Relaxed structures from a DFT study of AlH3(N(CH3)3) adsorbed on Al-terminated Al3Ta(110) precovered with 8.6 CH3O per nm²

They can include metastable forms and reference structures, such as a clean host or a free molecule. Learned potentials proposed many of the starting structures, and made any amorphous part.

A slab (Al67C15H48NO12Ta18), relaxed in rev-vdW-DF2 with the first 48 atoms held:
161
Lattice="10.8783 0 0 -2.7196 12.8247 0 0 0 30" pbc="T T F"
Al 1.36 2.138 6
Al 4.079 2.138 6
Al 6.799 2.138 6
Al 9.518 2.138 6
Al -1.36 6.412 6
Al 1.36 6.412 6
Al 4.079 6.412 6
Al 6.799 6.412 6
Al -1.36 10.687 6
Al 1.36 10.687 6
Al 4.079 10.687 6
Al 6.799 10.687 6
Al 0 0 7.36
Ta 2.72 0 7.36
Al 5.439 0 7.36
Ta 8.159 0 7.36
Ta 0 4.275 7.36
Al 2.72 4.275 7.36
Ta 5.439 4.275 7.36
Al 8.159 4.275 7.36
Al 0 8.55 7.36
Ta 2.72 8.55 7.36
Al 5.439 8.55 7.36
Ta 8.159 8.55 7.36
Al 1.36 2.138 8.72
Al 4.079 2.138 8.72
Al 6.799 2.138 8.72
Al 9.518 2.138 8.72
Al -1.36 6.412 8.72
Al 1.36 6.412 8.72
Al 4.079 6.412 8.72
Al 6.799 6.412 8.72
Al -1.36 10.687 8.72
Al 1.36 10.687 8.72
Al 4.079 10.687 8.72
Al 6.799 10.687 8.72
Ta 0 0 10.079
Al 2.72 0 10.079
Ta 5.439 0 10.079
Al 8.159 0 10.079
Al 0 4.275 10.079
Ta 2.72 4.275 10.079
Al 5.439 4.275 10.079
Ta 8.159 4.275 10.079
Ta 0 8.55 10.079
Al 2.72 8.55 10.079
Ta 5.439 8.55 10.079
Al 8.159 8.55 10.079
Al -1.36 6.417 11.447
Al 1.358 6.419 11.448
Al 6.8 6.414 11.448
Al 4.078 10.694 11.446
Al 6.8 10.695 11.446
Al 1.356 2.135 11.469
Al 4.083 2.136 11.469
Al 6.795 2.138 11.467
Al 9.522 2.136 11.465
Al 4.08 6.417 11.451
Al -1.36 10.694 11.455
Al 1.36 10.694 11.456
Ta 2.719 0.007 12.721
Ta 8.158 0.01 12.711
Ta -0.001 4.29 12.705
Ta 5.439 4.29 12.709
Ta 2.718 8.544 12.681
Ta 8.16 8.545 12.678
Al 5.439 0.007 12.932
Al 10.877 0.002 12.934
Al 2.721 4.302 12.897
Al 8.157 4.284 12.906
Al 0.001 8.592 12.909
Al 5.438 8.58 12.892
Al 1.345 2.233 14.236
Al 4.089 2.231 14.242
Al 6.789 2.198 14.246
Al 9.525 2.197 14.241
Al -1.351 6.439 14.19
Al 1.353 6.434 14.205
Al 4.072 6.467 14.21
Al 6.805 6.463 14.197
Al -1.354 10.706 14.226
Al 1.343 10.717 14.225
Al 4.085 10.684 14.187
Al 6.79 10.679 14.189
O 0.002 1.936 15.523
O 5.433 1.937 15.522
O 2.714 2.326 15.529
O 2.716 6.272 15.49
O 8.164 6.261 15.477
O -0.004 6.571 15.504
O 5.445 6.628 15.479
O 5.435 10.435 15.53
O 2.729 10.714 15.53
O 8.141 10.704 15.539
O 8.16 2.241 15.551
O -0.004 10.432 15.56
H 8.633 8.729 16.052
H 2.197 8.76 16.081
H 5.429 12.385 16.243
H 6.241 0.191 16.317
H 10.066 0.176 16.28
H 0.954 0.254 16.271
H 4.477 0.281 16.319
C 0.043 0.838 16.445
H 9.087 4.674 16.438
C 5.393 0.864 16.473
H 3.578 4.665 16.482
H 7.287 4.655 16.456
C 8.181 5.293 16.523
H -0.01 8.425 16.454
C 2.755 9.622 16.472
C 8.11 9.602 16.469
H 1.785 4.754 16.553
C 2.716 5.34 16.575
H 3.794 9.305 16.627
C 5.435 11.352 16.629
C -0.008 7.356 16.703
H 7.068 9.312 16.652
C 5.457 6.959 16.865
C -0.004 10.988 16.876
C 2.707 2.281 16.955
C 8.162 2.264 16.976
H -0.905 11.593 17.043
H 0.881 11.617 17.034
H 6.388 7.489 17.115
H 4.601 7.603 17.113
H 6.333 11.206 17.247
H 2.696 1.237 17.308
H 1.812 2.79 17.342
H 7.261 2.773 17.348
H 9.061 2.784 17.341
H -0.904 7.115 17.294
H 0.885 7.117 17.3
H 4.543 11.198 17.253
H 8.171 1.238 17.381
H 3.605 2.776 17.35
H 8.576 9.909 17.418
H 2.328 9.954 17.43
H 0.034 1.22 17.479
H 5.413 1.274 17.495
H 8.185 5.81 17.5
H 2.786 5.883 17.533
H 5.393 6.035 17.464
H 0.011 10.176 17.624
H 5.459 3.885 18.48
H 8.059 4.109 19.308
H 6.781 6.149 19.383
Al 5.14 3.677 20.043
C 8.007 4.025 20.401
C 6.726 6.081 20.477
H 5.363 2.194 20.629
H 8.006 2.963 20.678
H 3.926 4.541 20.656
H 8.884 4.523 20.849
H 5.785 6.534 20.815
N 6.753 4.655 20.88
H 7.579 6.623 20.921
C 6.67 4.55 22.354
H 6.679 3.491 22.64
H 5.732 5.005 22.695
H 7.523 5.067 22.826

A slab (Al67C15H48NO12Ta18), relaxed in rev-vdW-DF2 with the first 48 atoms held:
161
Lattice="10.8783 0 0 -2.7196 12.8247 0 0 0 30" pbc="T T F"
Al 1.36 2.138 6
Al 4.079 2.138 6
Al 6.799 2.138 6
Al 9.518 2.138 6
Al -1.36 6.412 6
Al 1.36 6.412 6
Al 4.079 6.412 6
Al 6.799 6.412 6
Al -1.36 10.687 6
Al 1.36 10.687 6
Al 4.079 10.687 6
Al 6.799 10.687 6
Al 0 0 7.36
Ta 2.72 0 7.36
Al 5.439 0 7.36
Ta 8.159 0 7.36
Ta 0 4.275 7.36
Al 2.72 4.275 7.36
Ta 5.439 4.275 7.36
Al 8.159 4.275 7.36
Al 0 8.55 7.36
Ta 2.72 8.55 7.36
Al 5.439 8.55 7.36
Ta 8.159 8.55 7.36
Al 1.36 2.138 8.72
Al 4.079 2.138 8.72
Al 6.799 2.138 8.72
Al 9.518 2.138 8.72
Al -1.36 6.412 8.72
Al 1.36 6.412 8.72
Al 4.079 6.412 8.72
Al 6.799 6.412 8.72
Al -1.36 10.687 8.72
Al 1.36 10.687 8.72
Al 4.079 10.687 8.72
Al 6.799 10.687 8.72
Ta 0 0 10.079
Al 2.72 0 10.079
Ta 5.439 0 10.079
Al 8.159 0 10.079
Al 0 4.275 10.079
Ta 2.72 4.275 10.079
Al 5.439 4.275 10.079
Ta 8.159 4.275 10.079
Ta 0 8.55 10.079
Al 2.72 8.55 10.079
Ta 5.439 8.55 10.079
Al 8.159 8.55 10.079
Al -1.359 6.414 11.448
Al 1.36 6.415 11.45
Al 6.799 6.415 11.447
Al -1.36 10.695 11.449
Al 4.079 10.695 11.45
Al 6.799 10.695 11.45
Al 1.355 2.133 11.469
Al 4.084 2.133 11.469
Al 6.794 2.133 11.468
Al 9.523 2.133 11.467
Al 4.08 6.415 11.45
Al 1.36 10.695 11.45
Ta 2.719 0.01 12.714
Ta 8.159 0.01 12.715
Ta 0 4.286 12.705
Ta 5.44 4.285 12.704
Ta 2.72 8.547 12.679
Ta 8.16 8.547 12.678
Al 2.72 4.28 12.902
Al 8.159 4.276 12.902
Al 0.001 8.581 12.898
Al 5.439 8.579 12.898
Al -2.72 12.823 12.944
Al 2.719 12.822 12.944
Al 1.347 2.213 14.247
Al 4.085 2.212 14.25
Al 6.789 2.208 14.248
Al 9.525 2.206 14.246
Al -1.347 6.435 14.187
Al 1.353 6.429 14.197
Al 4.089 6.429 14.196
Al 6.793 6.427 14.185
Al -1.364 10.672 14.205
Al 1.363 10.672 14.207
Al 4.075 10.671 14.207
Al 6.8 10.67 14.206
O -0.004 1.963 15.531
O 5.437 1.958 15.522
O 2.722 6.281 15.466
O 8.162 6.273 15.459
O 0 6.593 15.491
O 5.448 6.589 15.486
O -0.002 10.487 15.543
O 5.438 10.48 15.546
O 2.714 2.261 15.551
O 8.158 2.256 15.555
O 2.718 10.711 15.56
O 8.157 10.714 15.559
H 2.732 8.65 15.964
H 8.178 8.653 15.952
H -0.002 12.476 16.13
H 5.434 12.471 16.129
H 0.868 0.274 16.373
H 4.544 0.307 16.414
H 6.304 0.282 16.395
H 9.985 0.295 16.395
H 0.004 8.481 16.392
H 5.353 8.463 16.409
C -0.003 0.916 16.514
C 5.434 0.929 16.526
H 9.048 4.695 16.463
H 1.823 4.758 16.544
H 3.626 4.756 16.544
C 2.716 9.616 16.497
C 8.158 9.616 16.491
H 7.247 4.77 16.557
C 2.726 5.385 16.58
C 8.176 5.359 16.552
C -0.001 11.47 16.584
C 5.437 11.465 16.585
C 0.002 7.417 16.666
C 5.463 7.401 16.667
C 2.713 2.331 16.978
C 8.151 2.321 16.979
H -1.837 9.678 17.141
H 1.814 9.662 17.122
H 3.601 9.678 17.145
H 7.252 9.654 17.113
H 6.424 7.258 17.185
H -0.895 11.36 17.214
H 0.896 11.361 17.21
H 4.543 11.355 17.215
H 6.335 11.358 17.211
H 9.053 2.84 17.337
H 1.818 2.864 17.33
H 3.612 2.857 17.328
H 7.254 2.852 17.33
H 4.646 7.088 17.334
H -0.896 7.197 17.264
H 0.894 7.189 17.267
H 2.707 1.319 17.413
H 8.145 1.308 17.413
H 0.015 1.356 17.525
H 5.45 1.39 17.525
H 8.25 5.924 17.499
H 2.73 5.96 17.522
H 5.439 4.103 18.303
H 7.97 4.31 19.272
H 6.632 6.323 19.308
Al 5.033 3.832 19.835
H 5.252 2.333 20.386
C 7.867 4.209 20.359
H 3.767 4.649 20.408
C 6.545 6.242 20.399
H 7.87 3.143 20.62
H 5.588 6.676 20.713
N 6.58 4.811 20.784
H 8.711 4.715 20.856
H 7.376 6.79 20.878
C 6.423 4.678 22.249
H 6.437 3.614 22.517
H 5.46 5.109 22.549
H 7.242 5.201 22.773

A slab (Al67C15H48NO12Ta18), relaxed in rev-vdW-DF2 with the first 48 atoms held:
161
Lattice="10.8783 0 0 -2.7196 12.8247 0 0 0 30" pbc="T T F"
Al 1.36 2.138 6
Al 4.079 2.138 6
Al 6.799 2.138 6
Al 9.518 2.138 6
Al -1.36 6.412 6
Al 1.36 6.412 6
Al 4.079 6.412 6
Al 6.799 6.412 6
Al -1.36 10.687 6
Al 1.36 10.687 6
Al 4.079 10.687 6
Al 6.799 10.687 6
Al 0 0 7.36
Ta 2.72 0 7.36
Al 5.439 0 7.36
Ta 8.159 0 7.36
Ta 0 4.275 7.36
Al 2.72 4.275 7.36
Ta 5.439 4.275 7.36
Al 8.159 4.275 7.36
Al 0 8.55 7.36
Ta 2.72 8.55 7.36
Al 5.439 8.55 7.36
Ta 8.159 8.55 7.36
Al 1.36 2.138 8.72
Al 4.079 2.138 8.72
Al 6.799 2.138 8.72
Al 9.518 2.138 8.72
Al -1.36 6.412 8.72
Al 1.36 6.412 8.72
Al 4.079 6.412 8.72
Al 6.799 6.412 8.72
Al -1.36 10.687 8.72
Al 1.36 10.687 8.72
Al 4.079 10.687 8.72
Al 6.799 10.687 8.72
Ta 0 0 10.079
Al 2.72 0 10.079
Ta 5.439 0 10.079
Al 8.159 0 10.079
Al 0 4.275 10.079
Ta 2.72 4.275 10.079
Al 5.439 4.275 10.079
Ta 8.159 4.275 10.079
Ta 0 8.55 10.079
Al 2.72 8.55 10.079
Ta 5.439 8.55 10.079
Al 8.159 8.55 10.079
Al 6.772 2.151 11.405
Al 9.532 2.164 11.367
Al 1.373 10.675 11.439
Al 1.359 6.438 11.491
Al 4.075 6.436 11.48
Al 6.802 6.406 11.456
Al 9.505 6.416 11.456
Al -1.388 10.64 11.495
Al 4.075 10.726 11.457
Al 6.798 10.689 11.529
Al 1.388 2.147 11.586
Al 4.064 2.122 11.581
Ta 8.134 8.501 12.684
Ta 2.715 8.597 12.698
Ta -0.022 12.672 12.663
Al 0.035 0.1 12.787
Ta 8.188 0.051 12.778
Ta -0.001 4.338 12.823
Ta 5.451 4.319 12.821
Al 8.168 4.272 12.838
Al 5.4 0.074 12.921
Al -0.011 8.63 12.896
Al 5.426 8.643 12.863
Al 2.739 4.24 12.989
Al 9.573 2.175 13.944
Al 6.899 2.118 14.076
Al 9.467 6.484 14.223
Al 6.771 6.594 14.2
Al 4.092 10.646 14.246
Al 1.273 10.695 14.246
Al 1.282 6.518 14.313
Al 4.004 6.635 14.275
Al 2.766 1.654 14.427
H 5.943 4.829 14.496
O 8.169 10.018 14.592
Al 6.75 11.376 14.64
Al -1.327 11.501 14.687
Al 4.833 3.427 15.272
Al 0.53 3.728 15.361
O 8.081 6.05 15.43
H 4.047 1.927 15.5
O -0.125 6.904 15.539
O 5.433 6.968 15.489
O 2.698 11.004 15.473
O 2.658 6.484 15.628
O -0.08 10.642 15.745
O 5.453 10.56 15.677
O 1.742 2.399 15.834
O 6.374 2.469 15.832
H -1.814 8.614 15.818
C 8.174 9.245 15.823
H 7.268 8.63 15.851
O 8.073 12.02 15.87
H 8.5 4.087 15.991
H 4.683 0.026 16.124
H 3.503 8.312 16.217
H 3.732 12.656 16.164
H 1.756 8.264 16.303
C 2.779 12.143 16.343
C 7.969 4.976 16.365
H 10.537 1.178 16.476
H 6.911 4.729 16.508
C 2.657 7.662 16.474
H 4.375 4.209 16.606
H 8.194 9.919 16.695
C 10.579 0.155 16.89
C 5.554 6.91 16.919
C -0.28 7.12 16.942
O 0.074 4.232 16.963
H 7.655 1.434 17.088
C 6.773 2.095 17.141
C 5.294 10.433 17.092
H 2.709 1.189 17.223
C 2.199 2.165 17.179
H -1.312 6.885 17.236
H 6.618 6.915 17.195
H -0.082 8.171 17.195
C 0.088 10.722 17.159
H 8.401 5.276 17.33
H 5.076 6.001 17.307
H 4.345 9.924 17.313
H 5.08 7.782 17.381
H 2.723 11.817 17.394
H 6.904 12.78 17.401
H 2.908 2.948 17.481
H 0.403 6.464 17.497
H 2.721 7.343 17.524
H 6.122 9.854 17.526
H 1.004 10.189 17.456
H 0.175 11.773 17.489
H 0.51 0.097 17.634
H 5.267 11.427 17.571
H 5.954 1.572 17.665
H 7.04 2.989 17.73
H -0.773 10.267 17.676
H 1.346 2.148 17.863
H 9.669 3.079 18.134
C -0.438 3.874 18.204
H 2.676 5.016 18.488
H -0.914 4.745 18.699
H 4.925 4.234 18.797
H 0.347 3.514 18.899
C 2.678 5.347 19.538
H 1.989 6.201 19.632
C 4.944 4.629 19.823
N 4.019 5.746 19.935
H 5.967 4.963 20.053
H 2.279 4.518 20.169
H 4.687 3.797 20.523
C 4.029 6.304 21.276
H 3.359 7.174 21.325
H 5.046 6.633 21.536
H 3.698 5.568 22.047

A slab (Al67C15H48NO12Ta18), relaxed in rev-vdW-DF2 with the first 48 atoms held:
161
Lattice="10.8783 0 0 -2.7196 12.8247 0 0 0 30" pbc="T T F"
Al 1.36 2.138 6
Al 4.079 2.138 6
Al 6.799 2.138 6
Al 9.518 2.138 6
Al -1.36 6.412 6
Al 1.36 6.412 6
Al 4.079 6.412 6
Al 6.799 6.412 6
Al -1.36 10.687 6
Al 1.36 10.687 6
Al 4.079 10.687 6
Al 6.799 10.687 6
Al 0 0 7.36
Ta 2.72 0 7.36
Al 5.439 0 7.36
Ta 8.159 0 7.36
Ta 0 4.275 7.36
Al 2.72 4.275 7.36
Ta 5.439 4.275 7.36
Al 8.159 4.275 7.36
Al 0 8.55 7.36
Ta 2.72 8.55 7.36
Al 5.439 8.55 7.36
Ta 8.159 8.55 7.36
Al 1.36 2.138 8.72
Al 4.079 2.138 8.72
Al 6.799 2.138 8.72
Al 9.518 2.138 8.72
Al -1.36 6.412 8.72
Al 1.36 6.412 8.72
Al 4.079 6.412 8.72
Al 6.799 6.412 8.72
Al -1.36 10.687 8.72
Al 1.36 10.687 8.72
Al 4.079 10.687 8.72
Al 6.799 10.687 8.72
Ta 0 0 10.079
Al 2.72 0 10.079
Ta 5.439 0 10.079
Al 8.159 0 10.079
Al 0 4.275 10.079
Ta 2.72 4.275 10.079
Al 5.439 4.275 10.079
Ta 8.159 4.275 10.079
Ta 0 8.55 10.079
Al 2.72 8.55 10.079
Ta 5.439 8.55 10.079
Al 8.159 8.55 10.079
Al -1.36 6.415 11.449
Al 1.36 6.415 11.449
Al 4.079 6.415 11.45
Al 6.799 6.414 11.449
Al -1.36 10.695 11.449
Al 4.079 10.695 11.449
Al 6.799 10.695 11.448
Al 1.355 2.134 11.469
Al 4.083 2.133 11.469
Al 6.794 2.134 11.468
Al 9.523 2.134 11.466
Al 1.359 10.696 11.451
Ta 2.719 0.011 12.715
Ta 8.158 0.011 12.715
Ta 0 4.287 12.704
Ta 5.439 4.284 12.706
Ta 2.719 8.546 12.678
Ta 8.158 8.546 12.678
Al 2.719 4.281 12.901
Al 8.159 4.278 12.903
Al 0 8.58 12.897
Al 5.439 8.576 12.896
Al -2.72 12.823 12.943
Al 2.718 12.823 12.944
Al 1.353 2.213 14.246
Al 6.789 2.206 14.249
Al 9.522 2.205 14.244
Al -1.351 6.432 14.193
Al 1.352 6.436 14.194
Al 4.087 6.43 14.194
Al 6.792 6.432 14.193
Al -1.364 10.673 14.205
Al 1.362 10.673 14.21
Al 4.073 10.667 14.202
Al 6.801 10.669 14.197
Al 4.089 2.214 14.253
O -0.003 1.962 15.519
O 5.439 1.952 15.533
O 2.719 6.274 15.466
O 8.16 6.272 15.466
O 0 6.596 15.489
O 5.44 6.589 15.49
O -0.003 10.482 15.539
O 5.438 10.472 15.537
O 2.719 2.268 15.553
O 8.157 2.272 15.56
O 2.721 10.709 15.559
O 8.154 10.708 15.557
H 8.214 8.642 15.928
H 2.717 8.648 15.961
H -0.01 12.467 16.145
H 5.438 12.459 16.13
H 0.833 0.236 16.328
H 6.29 0.243 16.358
H 4.53 0.3 16.409
H -0.004 8.476 16.407
H 5.417 8.464 16.412
H 9.957 0.35 16.453
C 0.006 0.925 16.512
C 5.434 0.903 16.515
H 1.81 4.734 16.51
H 3.609 4.721 16.51
H 7.251 4.737 16.516
H 9.052 4.717 16.504
C 2.718 9.613 16.495
C 8.159 9.598 16.475
C 2.714 5.357 16.561
C 8.159 5.356 16.561
C 5.45 11.449 16.579
C -0.009 11.458 16.59
C 0 7.41 16.672
C 5.438 7.398 16.676
C 2.719 2.318 16.982
C 8.15 2.321 16.984
H 7.236 9.604 17.071
H -1.853 9.675 17.148
H 1.825 9.668 17.132
H 3.612 9.664 17.131
H -0.902 11.344 17.218
H 0.883 11.344 17.222
H 4.567 11.333 17.226
H 6.361 11.339 17.184
H 3.628 2.821 17.341
H 1.838 2.867 17.343
H 7.269 2.871 17.343
H -0.893 7.176 17.271
H 0.896 7.182 17.268
H 4.554 7.151 17.282
H 6.344 7.183 17.262
H 2.687 1.304 17.409
H 8.111 1.302 17.403
H 9.062 2.813 17.353
H 5.472 1.341 17.526
H 0.114 1.372 17.512
H 2.716 5.914 17.514
H 8.172 5.912 17.514
H 9.634 0.079 18.947
H 7.879 10.702 19.216
H -1.232 12.747 19.364
C 9.185 0.009 19.945
H 5.452 12.402 19.861
H 6.43 10.163 20.129
C 7.428 10.627 20.213
H 9.122 1.014 20.381
N 7.323 11.982 20.803
H 8.07 10.005 20.85
Al -1.671 12.814 20.914
H 0.686 1.446 21.496
H -0.953 11.773 21.909
H 5.732 11.456 22.123
C 6.742 11.897 22.163
H 9.404 0.08 22.594
H 7.39 11.276 22.794

A slab (Al67C15H48NO12Ta18), relaxed in rev-vdW-DF2 with the first 48 atoms held:
161
Lattice="10.8783 0 0 -2.7196 12.8247 0 0 0 30" pbc="T T F"
Al 1.36 2.138 6
Al 4.079 2.138 6
Al 6.799 2.138 6
Al 9.518 2.138 6
Al -1.36 6.412 6
Al 1.36 6.412 6
Al 4.079 6.412 6
Al 6.799 6.412 6
Al -1.36 10.687 6
Al 1.36 10.687 6
Al 4.079 10.687 6
Al 6.799 10.687 6
Al 0 0 7.36
Ta 2.72 0 7.36
Al 5.439 0 7.36
Ta 8.159 0 7.36
Ta 0 4.275 7.36
Al 2.72 4.275 7.36
Ta 5.439 4.275 7.36
Al 8.159 4.275 7.36
Al 0 8.55 7.36
Ta 2.72 8.55 7.36
Al 5.439 8.55 7.36
Ta 8.159 8.55 7.36
Al 1.36 2.138 8.72
Al 4.079 2.138 8.72
Al 6.799 2.138 8.72
Al 9.518 2.138 8.72
Al -1.36 6.412 8.72
Al 1.36 6.412 8.72
Al 4.079 6.412 8.72
Al 6.799 6.412 8.72
Al -1.36 10.687 8.72
Al 1.36 10.687 8.72
Al 4.079 10.687 8.72
Al 6.799 10.687 8.72
Ta 0 0 10.079
Al 2.72 0 10.079
Ta 5.439 0 10.079
Al 8.159 0 10.079
Al 0 4.275 10.079
Ta 2.72 4.275 10.079
Al 5.439 4.275 10.079
Ta 8.159 4.275 10.079
Ta 0 8.55 10.079
Al 2.72 8.55 10.079
Ta 5.439 8.55 10.079
Al 8.159 8.55 10.079
Al 4.044 2.129 11.402
Al 6.782 2.144 11.428
Al 9.52 2.153 11.373
Al -1.355 6.399 11.449
Al -1.343 10.664 11.424
Al 1.358 2.138 11.535
Al 1.375 6.428 11.459
Al 4.094 6.449 11.477
Al 6.808 6.4 11.469
Al 1.377 10.69 11.452
Al 4.098 10.717 11.477
Al 6.826 10.683 11.581
Ta 8.211 8.466 12.65
Ta 2.743 8.593 12.695
Ta -0.015 12.773 12.71
Ta 8.194 0.057 12.797
Ta 0.005 4.297 12.757
Al -2.708 12.803 12.846
Al 5.441 0.044 12.911
Al 8.177 4.245 12.864
Al 2.72 4.324 12.899
Ta 5.421 4.261 12.91
Al 0.018 8.545 12.868
Al 5.478 8.675 12.892
Al 3.946 2.033 14.014
Al 9.594 2.153 13.957
Al 6.92 2.064 14.148
Al -1.341 6.458 14.223
Al 1.364 10.619 14.187
Al -1.457 10.675 14.17
Al 1.368 6.512 14.259
Al 4.085 6.604 14.277
Al 6.879 6.699 14.27
Al 4.167 10.725 14.303
H 6.157 4.843 14.481
O 2.221 1.414 14.694
Al 1.158 3.037 14.791
Al 6.569 11.953 15.195
O -0.041 10.4 15.428
O 8.059 10.773 15.438
O 2.668 11.095 15.426
O 8.173 6.13 15.509
O 0 6.866 15.525
O 5.508 6.912 15.524
Al 5.12 3.65 15.603
O 2.73 6.438 15.587
H 4.151 2.245 15.742
H 4.64 0.161 15.917
O 6.603 2.564 15.923
O 5.283 10.733 15.852
H -0.167 12.55 15.873
C 2.097 0.713 15.969
H 6.927 9.13 16.01
H 8.679 8.87 16.051
H 1.024 0.606 16.182
H 8.544 4.196 16.194
H 3.389 8.336 16.187
C 7.883 9.599 16.26
C 2.62 12.232 16.301
H 3.615 12.69 16.349
O 1.453 3.424 16.459
C 8.025 5.115 16.508
C 2.714 7.536 16.527
O 9.564 0.186 16.602
H -0.393 5.146 16.641
H 1.712 7.973 16.585
H 6.961 4.897 16.659
H 2.593 1.296 16.756
C -0.038 6.172 16.782
C 0.04 10.005 16.799
C 5.665 7.143 16.931
H -0.258 8.953 16.92
H 4.773 4.421 16.956
H 7.89 1.448 17.109
C 7.021 2.113 17.22
H 0.965 6.106 17.217
H 6.735 7.186 17.175
H 5.206 8.094 17.216
H 1.075 10.124 17.15
C 4.928 10.593 17.232
H 7.907 9.885 17.325
H 3.969 10.062 17.32
H 2.304 11.93 17.311
H -0.621 10.645 17.408
H 8.433 5.466 17.467
H 5.199 6.322 17.494
H -0.705 6.717 17.469
H 3.02 7.161 17.514
H -0.241 3.109 17.642
H 6.189 1.593 17.722
C 0.864 3.211 17.702
H 4.827 11.58 17.705
H 7.305 2.987 17.832
H 5.705 10.03 17.77
H -2.472 12.223 17.763
C 7.419 12.724 17.853
H 1.242 2.287 18.183
H 10.295 0.834 18.421
H 1.092 4.05 18.388
H 6.783 12.066 18.477
H 2.565 0.349 18.96
H 3.488 2.591 19.036
H 0.874 11.779 19.387
N 4.546 0.826 19.474
C 3.36 0.001 19.636
H 5.157 2.833 19.592
C 4.252 2.227 19.738
H 3.151 12.124 20.044
H 6.539 0.952 20.126
C 5.638 0.344 20.302
H 2.963 0.026 20.678
H 3.886 2.392 20.778
H 5.402 0.386 21.391
